First-principles data

Q: What does PBEsol give for (Be, O)-codoped rock-salt AlN with 4.17% of the cations replaced by Be and 4.17% of the anions by O (zero stress, one Al46Be2N46O2 special quasirandom structure (SQS)) (remark: the same calculation in r2SCAN+rVV10 missed its lab check)?
A: The energy relative to the wurtzite phase is 218.0 meV per formula unit.

Task: estimate the RPBE//r2SCAN+rVV10 result for the etch step HBr(g) → Br (on 1 Al) + H (on 1 O) (HBr splitting its H-Br bond, starting over Al and O) on a-Al2O3 with a surface fluorine concentration of 7.2 at./nm² (simulation box with 1.11 nm² in-plane area) (remark: not checked against measurements; one patch of a glass that a learned potential made; the surface is metastable, as it has a lower form).
Answer: E_ads of the reactant (negative if bound) -0.23 eV

Task: estimate the PBEsol + Boltzmann transport with a constant mean free path result for Li2PdIn in F-43m, #216 (r2SCAN lattice parameters and atomic positions) (remark: the same calculation in r2SCAN missed its lab check; the mean Hall coefficient's sign depends on the scattering that is assumed).
Answer: ordinary RH at 295 K (low-field limit, negative if electron-like) -0.061 ×10⁻¹⁰ m³/C

Q: What does RPBE on r2SCAN geometries give for Ir at an Cu site in a-Cu50Ta50 (site average) (remark: the same calculation in r2SCAN missed its lab check; a learned potential made the glass; only 2 sites gave a value; sites were chosen for an easy hop of the host's atom)?
A: The activation energy of the vacancy hop relative to that of Cu itself (difference in barriers minus vacancy binding) is 0.16 eV.

Task: estimate the scalar-relativistic r2SCAN result for an isolated neutral N–Ne atom pair (spin treatment: unrestricted, state: lowest found).
Answer: S² expectation value at an internuclear distance of 0.07 Å 0.76, S² expectation value at an internuclear distance of 0.1 Å 0.76, S² expectation value at an internuclear distance of 0.125 Å 0.77, S² expectation value at an internuclear distance of 0.15 Å 0.77, S² expectation value at an internuclear distance of 0.2 Å 0.80 and S² expectation value at an internuclear distance of 0.25 Å 3.76

Q: What does r2SCAN+rVV10 give for a single In atom on freestanding monolayer h-BN with a single B vacancy whose 3 rim atoms are exchanged for O (remark: not checked against measurements)?
A: The cross-layer diffusion barrier starting at the landing site is 4.86 eV.

Q: What does HSE06 give for a Ca atom occupying a Ge lattice site (CaGe) in GeSi3 in P-4m2, #115 (chemically ordered alloy) (remark: this charge state isn't settled)?
A: The shortest Ca–Si bond length, q = +1 is 2.83 Å, the Δr(Ca) from the lattice site, q = +1 is 1.02 Å, the shortest Ca–Si bond length, q = 0 is 2.84 Å, the Δr(Ca) from the lattice site, q = 0 is 1.06 Å, the shortest Ca–Si bond length, q = -1 is 2.83 Å and the Δr(Ca) from the lattice site, q = -1 is 1.01 Å.

Task: estimate the r2SCAN result for the H–N complex (H_i–N_O) in zincite (zinc(II) oxide) (charge 0, Cs symmetry, atom: the defect's N, with 1 H and 4 Zn as neighbours).
Answer: ωE (stiffest axis, all other atoms clamped) 946 cm-1, single-atom vibrational frequency along the axis of intermediate stiffness with all other atoms frozen 449 cm-1 and lowest principal Einstein frequency of the atom with the rest of the lattice held fixed 442 cm-1

Q: What does r2SCAN+rVV10 with HSE06 band edges give for an Au atom occupying a Zn lattice site (AuZn) in cubic zinc telluride (remark: spin-orbit coupling matters here, and is left out; less sure for a partly filled d or f shell; this method missed its lab check)?
A: The (0/−1) CTL above the VBM is 0.32 eV and the (0/−1) CTL below the CBM is 2.01 eV.
As measured, ZnTe (F-43m) has a defect level above the valence band of 277 meV (for Au, acceptor).

Q: What does HSE06 give for the C–Ga complex (C_i–Ga_Si) in diamond cubic silicon in Fd-3m, #227 (charge 0, spin 1/2, about C2v symmetry, nucleus: Si with 4 Si at 2.35 to 2.36 Å, 8.95 Å from the atom with the most spin, mean of 4 alike) (remark: rough, as it's sensitive to the k-mesh; the isotropic part lacks core polarization)?
A: The ²⁹Si HFC Axx (principal value of smallest magnitude) is -4.10 MHz, the ²⁹Si principal hyperfine coupling constant (intermediate in magnitude) is -4.25 MHz and the ²⁹Si HF tensor principal value Aii (largest in magnitude) is -4.83 MHz.

Q: What does r2SCAN give for an In atom (bonded to 6 O at 2.11 to 2.34 Å) in low-density a-InGaZnO4 model with ρ = 5.53 g·cm⁻³ (defect-free, melt-quenched sample 5) (remark: such values missed their lab check, which had only other elements; a learned potential made the glass)?
A: The ¹¹⁵In nuclear quadrupole coupling constant (C_Q) is 175 MHz and the asymmetry parameter η of the electric field gradient tensor is 0.87.

Task: estimate the LAK + Landauer transport result for O solute at the Σ7(0001) twist GB in hcp Ru (solute in interstitial positions, 0.75 per nm² of boundary area) (remark: the same calculation in r2SCAN missed its lab check on pure metals' clean boundaries; the solute changed the boundary's structure; may not be converged).
Answer: change in specific resistance relative to the clean grain boundary -0.026 fΩ m², specific resistance 0.607 fΩ m², average electron reflection coefficient 50.7 % and Landauer conductance per unit cross-sectional area 0.8352 ×10¹⁵ S/m²

Task: estimate the transition-state theory on ωB97M-V//r2SCAN+rVV10 result for the reaction O-H* + HfCl4 → O-HfCl3* + HCl at a full inhibitor layer of hexanethiol (bound by HexSH + OH* → C6H13S* + H2O; 4.2 per nm²), less one molecule per cell, on OH-terminated amorphous HfO2 (6.7 OH nm⁻²) (surface cell area 1.19 nm², p = 10 Pa) (remark: not checked against measurements; a higher saddle may lie on the way; an unconfirmed saddle; one patch of a glass that a learned potential made; the separated products may be too high; with estimated vibrations).
Answer: log10(r_net / s⁻¹) per site at 150 °C, competing reactions neglected 1.6, log10(r_net / s⁻¹) per site at 250 °C, competing reactions neglected 3.6 and log10(r_net / s⁻¹) per site at 350 °C, competing reactions neglected 4.0

Task: estimate the r2SCAN+rVV10 result for a monolayer of ZrSe2 atop a polar In2S3 monolayer isostructural with α-In2Se3 ((1×1)/(1×1) cell, lattice mismatch taken up by the polar layer, its dipole and fourfold-coordinated side facing ZrSe2) (remark: not checked against measurements).
Answer: valence-band offset ΔEv (ZrSe2 minus polar layer) -0.363 eV, vacuum-aligned VBM of ZrSe2 (vacuum taken below the polar layer) -7.659 eV and ZrSe2 CBM referenced to the vacuum level on the polar-layer side -6.830 eV

Task: estimate the ωB97M-V//ωB97X-D3(BJ) result for gaseous Mo(OH)3⁻ (triplet, anion of: trihydroxomolybdenum) (remark: the singlet is spin-contaminated, so the true gap is probably about twice this).
Answer: relative electronic energy of the singlet (triplet = 0) 0.46 eV

Q: What does RPBE//rev-vdW-DF2 give for CH3CHCHC adsorbed on the Al/Ni termination of NiAl(110) (remark: the same calculation in rev-vdW-DF2 missed its lab check)?
A: The formation energy ΔEf with respect to gaseous CH4 and H2 is 5.59 eV.

Task: estimate the r2SCAN result for interstitial fluorine in amorphous indium gallium zinc oxide (In:Ga:Zn = 1:1:2) (total charge -1, fluoride configuration, first shell of F: Zn/In/In at 2.27/2.29/2.31 Å) (remark: a learned potential made the glass).
Answer: highest harmonic vibrational frequency of the defect atoms (host fixed) 316 cm-1 and Bader charge of that F -0.81 e

Task: estimate the ωB97M-V//ωB97X-D3(BJ) result for the WF3⁻ + OH channel of dissociative attachment to WF3(OH) in the gas phase (remark: not checked against measurements).
Answer: 0 K thermochemical threshold energy 3.37 eV

Q: What does r2SCAN on r2SCAN+rVV10 geometries give for a C atom (bonded to N and 2 C, and to Mo of the surface; C-N 1.40 Å, C-C 1.41 to 1.45 Å, C-surface Mo 2.19 Å) of intact adsorbed benzotriazole on bare Mo(110) slab (areal coverage of 0.89 per square nanometer)?
A: The ground-state q_Bader(C) is 0.25 e, the Bader charge of C with the core hole (hole charge included) is -0.88 e and the increase in the adsorbate's Bader electron population with the core hole (an overestimate of the charge transfer) is 0.92.

Task: estimate the B2GP-PLYP-D3(BJ)//ωB97X-D3(BJ) result for the gas-phase dissociative ionization e⁻ + GeCpCl3 → GeCpCl2 + Cl⁺ + 2 e⁻ (remark: not checked against measurements).
Answer: 0 K thermochemical threshold energy 16.83 eV

Task: estimate the LAK on r2SCAN geometries result for an H atom (neighbours Zn at 1.65 Å (which has 3 O), Zn at 1.87 Å (4 O); nearest O at 2.53 and 2.72 Å) at interstitial H (charge -1; as H on metal; nearest metals Zn at 1.6 Å, Zn at 1.9 Å, Zn at 2.6 Å, Zn at 2.8 Å and Zn at 2.9 Å) in a-InGaZnO (In:Ga:Zn = 1:1:4) (remark: such values missed their lab check, which had only other elements; a learned potential made the glass; usually not the lowest form at this charge; includes a lasting rearrangement of the glass).
Answer: C_Q (e²qQ/h) of ²H 0.056 MHz and asymmetry parameter η of the electric field gradient tensor 0.26

Q: What does PBEsol give for B migration by the interstitial mechanism in C in Fd-3m (path: the lowest for long-range travel, charge -1) (remark: the same calculation in r2SCAN missed its lab check)?
A: The ΔP_min, lowest principal value of the transition-state elastic dipole tensor less the orientational average of the ground-state one (P > 0 for expansion) is -29.1 eV, the intermediate principal component of the activation elastic dipole, saddle point minus orientation-averaged ground state (positive if it expands the crystal) is 5.5 eV and the maximum eigenvalue of the elastic dipole difference P_saddle − ⟨Pgs⟩, with ⟨ ⟩ the average over orientations (positive = expansive) is 17.8 eV.

Task: estimate the HSE06 on r2SCAN geometries result for a Zn atom (bonded to 5 O at 1.90 to 2.49 Å) in a-InGaZnO (In:Ga:Zn = 1:2:1) (defect-free, melt-quenched sample 1) (remark: such values missed their lab check; a learned potential made the glass).
Answer: C_Q (e²qQ/h) of ⁶⁷Zn -29.3 MHz

Q: What does RPBE//rev-vdW-DF2 give for SiI3N(C(CH3)(NCH3))(CH3) adsorbed on Ni/Si-terminated NiSi(111) (remark: the same calculation in rev-vdW-DF2 missed its lab check; a lower, chelated state may have been missed; some starts fell apart, so it may be short-lived)?
A: The adsorption energy, with more negative values meaning stronger binding is 0.88 eV and the formation energy w.r.t. CH4(g), NH3(g), SiH4(g), HI(g) and H2(g) is 4.18 eV.

Q: What does optB88-vdW on rev-vdW-DF2 geometries give for an ordered monolayer of the amine C18H39N (R-NH2 → RNH2*, R = octadecyl) on adsorbate-free Cu(111) surface (surface density 5.21 molecules per nm², 2 in each cell) (remark: not checked against measurements)?
A: The ΔE_rxn per molecule (vs uncoated surface + gas, negative if favourable) is -2.60 eV.

Q: What does B3LYP-D4/C-PCM give for the fourth transition state in the aqueous cleavage of the Si-N bond of SiF3-NHSiH3 (a cluster model of silicon nitride) by OH⁻ with N(CH3)4⁺ (3 further explicit waters, etchant at 1 mol/L, its parts already together, associative path; at this point: Si-N breaks)?
A: The d(Si–N) for the bond to the leaving group is 2.285 Å and the imaginary frequency (absolute value) is 175 cm-1.

Task: estimate the unimolecular rate theory on ωB97M-V//PBE0-D3(BJ) result for gaseous Pt(acac)2 (10 Pa in 100 Pa of N2, acac: acetylacetonate) (remark: this method missed its lab check on main-group rates).
Answer: log10 of an upper bound on the total one-step unimolecular decomposition rate in s⁻¹ at 100 °C -20.1, log10 of an upper bound on the total one-step unimolecular decomposition rate in s⁻¹ at 200 °C -11.1, log10 of an upper bound on the total one-step unimolecular decomposition rate in s⁻¹ at 300 °C -5.2, log10 of an upper bound on the total one-step unimolecular decomposition rate in s⁻¹ at 400 °C -1.1 and lower bound on the temperature at which the total one-step unimolecular decomposition rate reaches 0.01 s⁻¹ 375 °C

Task: estimate the B3LYP-D4/C-PCM result for the first transition state in the aqueous cleavage of the Si-Si bond of SiH(SiH3)2-SiH3 (a cluster model of silicon) by HF2⁻ with NH4⁺ (3 further explicit waters, etchant at 1 mol/L, its parts already together, associative path; at this point: Si-F forms).
Answer: Si-Si bond distance (bond to the leaving group) 2.414 Å, imaginary frequency (absolute value) 92 cm-1, forming Si–F bond distance 2.132 Å and ∠(incoming group···central atom–leaving group) 177 deg

Q: What does HSE06 on r2SCAN+rVV10 geometries give for rocksalt-structured ZnO with substitutional Cd at a cation fraction of 33.3% (zero stress, one Zn32Cd16O48 special quasirandom structure (SQS)) (remark: this method missed its lab check)?
A: The computed Eg (counting any defect levels) is 1.7 eV.

Q: What does PBEsol on HSE06 geometries give for Al on Si's site next to interstitial H in Si2N2O in Cmc21 (charge -1, spin 1/2, about C1 symmetry, nucleus: O with 2 Si at 1.61 to 1.63 Å, 2.46 Å from the atom with the most spin) (remark: this charge is never the stable one)?
A: The ¹⁷O isotropic hyperfine coupling constant is -15.3 MHz, the ¹⁷O anisotropic HFCC A_aniso (A∥ = A_iso + 2A_aniso) is -3.68 MHz, the electric quadrupole interaction constant eQV_zz/h of O-17 is -5.05 MHz and the integrated spin magnetization in the atom's Voronoi volume is 0.023 electrons.

Q: What does rev-vdW-DF2 give for subsurface interstitial C under the Rh(111) surface (1.8 C atoms/nm², most stable site 2.15 to 4.3 Å deep) (remark: this method missed its lab check on pure metals)?
A: The reaction energy for CH4(g) → C(absorbed) + 2 H2(g) (negative if exothermic) is 2.06 eV and the energy relative to the adsorbed state C* is 0.68 eV.

Task: estimate the PBE0-D3(BJ)//ωB97X-D3(BJ) result for the MoH(O)2F···SiH3SiH2F product complex formed by gas-phase ligand exchange between MoO2F2 and Si2H6 (spin multiplicity 1) (remark: not checked against measurements).
Answer: enthalpy change from the free reactants at 298 K -10.0 kJ mol⁻¹